Simulation summary

compound; space group; method; absorption of a small sphere in water (400 to 700 nm) [μm²/μm³]; absorption of a small sphere in water (700 to 1350 nm) [μm²/μm³]
Sc8GeAs3Te4; R-3m; DFT-r2SCAN; 12; 6.9
Sc3Co2Al; P4/mmm; DFT-r2SCAN; 12; 6.8
Ca2Cu5Ga4; Fmmm; DFT-r2SCAN; 22; 4.7
La2MgRh4Sb3; P-4m2; DFT-r2SCAN; 18; 7.1
Y2Ir4CuP3; P-4m2; DFT-r2SCAN; 13; 4.8
Sc2Pd5Au; Pbam; DFT-r2SCAN; 8.1; 1.9
NdCuAl3; I4mm; DFT-r2SCAN; 12; 4.6
LaNiPt; P-6m2; DFT-r2SCAN; 12; 4.2
MgZn2Ga2; I4/mmm; DFT-r2SCAN; 6.0; 2.9
Rh7Ga; Fm-3m; DFT-r2SCAN; 10; 1.9
Y3Cu2B2N3; I4/mmm; DFT-r2SCAN; 20; 14
Ta4RhIr3; Pmmm; DFT-r2SCAN; 8.7; 8.1
Hf3Ga5; Cmcm; DFT-r2SCAN; 11; 4.7
Ta5Mn4Ru; P4/mmm; DFT-r2SCAN; 7.1; 2.7
YMg4Pd; Pmma; DFT-r2SCAN; 22; 4.6
Y3ScMg12; P4/mmm; DFT-r2SCAN; 24; 6.1